compound & space group & system & method & density of states within about 0.4 eV of the Fermi energy [states/eV per atom] \\
\hline
rhombohedral MgY$_{4}$AuZn$_{2}$ & R-3m, #166 & neutral missing Mg atom, 32-atom cell & DFT-PBEsol & 0.888 \\
tetragonal Hf$_{5}$BN$_{4}$ & I4/m, #87 & Se atom occupying a N lattice site, 1 in 12 & BLYP & 0.271 \\
orthorhombic Ti$_{4}$NiC$_{2}$ & Cmcm, #63 & Al atom occupying a Ni lattice site, 1 in 6 & DFT (LDA) & 0.640 \\
hexagonal PdCu$_{3}$ & P6$_{3}$/mmc, #194 & neutral interstitial N, 24-atom cell & r2SCAN+rVV10 & 0.317 \\